## α-quartz SiO2(0001) with 9.7 F per nm², etch step (*O)2SiF2 + ClF3(g) → (*O)SiF3 + *OClF2 (ClF3 breaking the Si-O back bond), 1.44 nm² surface cell
rev-vdW-DF2//r2SCAN+rVV10 results
remark: r2SCAN+rVV10 missed its lab check on barriers; a lower path may exist; other bonds change too
barrier height for the reverse reaction: 0.58 eV

## Mo(PF3)6 on Si-terminated Mo3Si(110) with 8.9 preadsorbed Si atoms per nm², surface cell area 2.03 nm²
RPBE//rev-vdW-DF2 results
remark: the same calculation in rev-vdW-DF2 missed its lab check on clean surfaces
adsorption energy ΔE_ads (exothermic negative): 0.36 eV
weakening of adsorption relative to the clean surface (positive if weaker): 0.00 eV

## ordered Hf0.5Zr0.5O2 (P-1, #2), Au(Hf) defect, atomically ordered alloy
r2SCAN with HSE06 band edges results
remark: spin-orbit coupling matters here, and is left out; less sure for a partly filled d or f shell; a charge may not be stable; the host's gap may be too narrow
charge-state transition level (-/2-) referenced to the VBM: 3.29 eV
charge-state transition level (-/2-) under the CBM: 2.09 eV
charge-state transition level (2-/3-) referenced to the VBM: 3.42 eV
charge-state transition level (2-/3-) under the CBM: 1.96 eV

## amorphous 1:2:1 indium-gallium-zinc oxide, O atom (bonded to 3 Ga; 3.93 Å from the defect) at interstitial H (charge +1; as a hydroxyl; nearest metals In at 2.5 Å, Ga at 2.5 Å, In at 2.6 Å, Ga at 3.0 Å and Ga at 3.0 Å)
r2SCAN results
remark: such values missed their lab check; a learned potential made the glass; includes a lasting rearrangement of the glass
¹⁷O quadrupole coupling constant (C_Q): 6.05 MHz
electric-field-gradient (EFG) asymmetry η: 0.18

## NiSi (Pnma), interstitial He, most stable site, He next to 4 Si and 6 Ni, He taken from He gas
PBEsol on rescaled r2SCAN geometries results
remark: not checked against measurements
dissolution energy neglecting zero-point vibrations: 3.69 eV
impurity solution energy after r2SCAN zero-point correction: 3.82 eV

## layered hexagonal (held flat) Al0.75Sc0.25N with Y on 8.33% of the cation sites, clamped to the wurtzite phase's (0001) plane at +2% biaxial strain, one quasi-random Al32Sc12Y4N48 cell
r2SCAN results
remark: not checked against measurements
a: 3.353 Å
unit-cell edge c: 4.485 Å

## SiC (P63mc, #186), slip by 1/3[1-100] on the (0001) plane, 6H polytype, glide-set plane, hole-doped to a carrier density of 2×10²⁰ cm⁻³
HSE06 on r2SCAN geometries results
remark: not checked against measurements
unstable SFE with out-of-plane relaxation only: 2963 mJ/m²
generalised stacking fault energy at complete slip, with relaxation restricted to the normal direction: 1.8 mJ/m²

## amorphous 10:1:1 indium-gallium-zinc oxide, O atom (bonded to 2 In and 1 Ga; to 3 In and 1 Ga without the defect; 3.32 Å from the defect) at an O vacancy (charge 0; the missing O was bonded to 2 In and 1 Ga; nearest metals In at 1.7 Å, In at 1.8 Å, Ga at 2.2 Å, In at 3.6 Å and Zn at 3.8 Å)
LAK on r2SCAN geometries results
remark: such values missed their lab check; a learned potential made the glass; it may ionize in a larger cell
¹⁷O quadrupole coupling constant (C_Q): 1.78 MHz

## CH3CH* dissociation to CH2CH* + H* on the CoSi2(110) surface exposing both Co and Si
r2SCAN+rVV10//rev-vdW-DF2 results
remark: not checked against measurements
ΔE_rxn (species adsorbed separately): 0.15 eV

## antimony-doped SiGe (F-43m) with a dopant concentration of 2.2×10²⁰ atoms/cm³ (0.926% of the germanium replaced), atomically ordered alloy, neutral dopants on a regular lattice, r2SCAN cell of the dopant-free crystal, SOC off
LAK on r2SCAN geometries results
remark: not checked against measurements
energy separation of the L valley from the lowest conduction band minimum in the undoped crystal: 0.451 eV
doping shift ΔEL − ΔEc of the CB valley at L relative to the band edge: 0.005 eV

## the gas-phase dissociative electron attachment e⁻ + C5F10O → CF3CFC(O)CF3 + CF3⁻, parent molecule: perfluoro(3-methyl-2-butanone)
r2SCAN-D4//ωB97X-D3(BJ) results
remark: not checked against measurements
thermochemical threshold at 0 K: 1.47 eV

## single gas-phase pair of neutral K atoms, spin-polarized (unrestricted), lowest state found
scalar-relativistic ωB97M-V results
remark: unlike r2SCAN's
net number of unpaired electrons at 0.25 Å: 0.00

## amorphous In-Ga-Zn oxide (In:Ga:Zn = 1:1:2), Zn atom (bonded to 4 O; 3.37 Å from the defect) at interstitial H (charge -1; as a hydroxyl; nearest metals Ga at 2.3 Å, Zn at 2.4 Å, Zn at 2.5 Å, Zn at 2.5 Å and In at 3.1 Å)
LAK on r2SCAN geometries results
remark: such values missed their lab check; a learned potential made the glass; it may ionize in a larger cell; metals trap two of the electrons, and in HSE06 such forms are almost never as stable as charge +1
nuclear quadrupole coupling constant C_Q of ⁶⁷Zn: -18.6 MHz

## gas-phase reaction TiI4 + NH3 → TiI3(NH2) + HI
ωB97M(2)//PBE0-D3(BJ) results
remark: not checked against measurements; the barrier from the reactants' complex may be much higher
ΔH^‡ at 298 K for one step, referenced to isolated reactants: 84.5 kJ mol⁻¹

## aqueous cleavage of the Ge-S bond of Ge(OH)3-SGeH3 (a cluster model of sulfur-passivated germanium) by HF, with 3 extra explicit water molecules and 1 M etchant, via an associative route
LC-ωPBE-D3(BJ)/SMD//B3LYP-D4 results
remark: this method missed its lab check; the change with temperature is unreliable; a lower path may exist
common logarithm of the transition-state theory (TST) rate per bond per second in 1 molar etchant at 80 °C: -0.2

## Al at the (10-13)[1-210] symmetric tilt grain boundary in hcp Ru, substituting for Ru, 2.25 solute atoms per nm²
r2SCAN + Landauer transport results
remark: this method missed its lab check on pure metals' clean boundaries; may not be converged
excess specific resistance relative to the clean boundary: 0.159 fΩ m²
specific resistance: 0.477 fΩ m²
mean electron reflection probability: 45.6 %
Landauer G/A: 0.9558 ×10¹⁵ S/m²

## H interstitial (H_i) near the interface, o-Hf0.5Zr0.5O2(100) on a-SiO2, 4.1 Å into the orthorhombic Hf0.5Zr0.5O2 from interface 2, bonded to 1 O at charge +1, bonded to 1 Hf + 2 Zr at charge -1
HSE06 results
remark: one site in one model; its depth differs with its charge; this method missed its lab check; includes rebonding
mass-weighted structural difference between the equilibrium geometries in charge states +1 and -1: 11.6 amu^½ Å

## amorphous In-Ga-Zn oxide (In:Ga:Zn = 2:2:1), O atom (bonded to 1 In and 2 Ga; 2.80 Å from the defect) at interstitial H (charge -1; as H on metal; nearest metals Zn at 1.8 Å, In at 1.8 Å, Ga at 2.5 Å, Ga at 3.1 Å and In at 3.2 Å)
r2SCAN results
remark: such values missed their lab check; a learned potential made the glass; usually not the lowest form at this charge
¹⁷O quadrupole coupling constant (C_Q): 5.68 MHz
electric-field-gradient (EFG) asymmetry η: 0.07

## RuAl thermal ALD (Ru(acac)3/purge/AlCl3/purge/H2/purge) on the Al-terminated (100) surface of RuAl, doses: 10 Pa for 2 s then 100 Pa for 10 s then 100 Pa for 10 s, with 5 s purges, acac: acetylacetonate
a mean-field microkinetic model on r2SCAN+rVV10//rev-vdW-DF2 (worse than guessing on published processes) results
remark: this model missed its lab check; the model has no sink for the precursor's carbon, so any that stays limits growth; saturation is unsure, as dense layers rebuild the surface; no growth of RuAl, with solid Al2O3 favoured; that may be false, as this functional puts deposition too far uphill; not yet steady
net Al atom uptake per ALD cycle at 300 °C: 0.00 atoms/nm²
net Ru atom uptake per ALD cycle at 300 °C: 0.0058 atoms/nm²
net Al atom uptake per ALD cycle at 400 °C: 0.095 atoms/nm²
net Ru atom uptake per ALD cycle at 400 °C: 0.090 atoms/nm²

## InAs, Te(As) defect
HSE06 results
remark: a further charge may be stable; this method missed its lab check
most positive thermodynamically stable charge state: 1 e
q_min (lowest stable charge state): 0.00 e

## amorphous 1:3:6 indium-gallium-zinc oxide, O atom (bonded to 1 Ga and 2 Zn; 2.86 Å from the defect) at an O vacancy holding one H (charge +1; as H on metal; the missing O was bonded to 1 In and 2 Zn; nearest metals Zn at 1.9 Å, In at 2.1 Å, Zn at 2.4 Å, Zn at 3.0 Å and Zn at 3.0 Å)
r2SCAN results
remark: such values missed their lab check; a learned potential made the glass
¹⁷O quadrupole coupling constant (C_Q): 4.86 MHz
electric-field-gradient (EFG) asymmetry η: 0.39

## amorphous In-Zn oxide (In:Zn = 1:1), metal atom (of those within 4 Å) whose 1s level changes most at interstitial H (charge +1)
r2SCAN ΔSCF results
remark: not checked against measurements; a learned potential made the glass; without the cell's charged background, about 0.2 eV higher per unit of positive charge; most sites include a lasting rearrangement of the glass
In 3d ⟨ΔEb⟩ over 8 In sites (zero at the mean In binding energy of the film without defects): 0.16 eV
minimum In 3d core-level shift (CLS) across 8 In sites, referenced to the mean In binding energy in the defect-free film: 0.01 eV
highest indium 3d binding-energy shift among the 8 sites occupied by indium, with that element's mean in the defect-free film taken as zero: 0.40 eV
average In 3d chemical shift for indium bonded to 5 O (4 sites, relative to the mean indium binding energy in the defect-free film): 0.17 eV
average In 3d chemical shift for indium bonded to 6 O (4 sites, relative to the mean indium binding energy in the defect-free film): 0.15 eV

## m-HfO2, O(i)–Si(Hf), charge +1, spin 1/2, about C1 symmetry, nucleus: O with 1 Si at 1.77 Å and 2 Hf at 2.08 to 2.18 Å, 2.28 Å from the atom with the most spin
DD-PBE0 on HSE06 geometries results
Fermi contact hyperfine coupling a_iso of ¹⁷O: -15.8 MHz
¹⁷O anisotropic HFCC A_aniso (A∥ = A_iso + 2A_aniso): -15.2 MHz
¹⁷O CQ: -3.13 MHz
Voronoi atomic spin population ρ: 0.087 electrons

## amorphous InGaO_x (In/Ga = 2/1), Ga atom (bonded to 4 O; 3.61 Å from the defect) at an O vacancy (charge 0; the missing O was bonded to 1 In and 2 Ga; nearest metals In at 1.7 Å, Ga at 1.8 Å, Ga at 2.5 Å, Ga at 3.3 Å and In at 3.4 Å)
HSE06 on r2SCAN geometries results
remark: such values missed their lab check; a learned potential made the glass; includes a lasting rearrangement of the glass; the sign means little, as η is near 1
nuclear quadrupole coupling constant C_Q of ⁷¹Ga: -17.1 MHz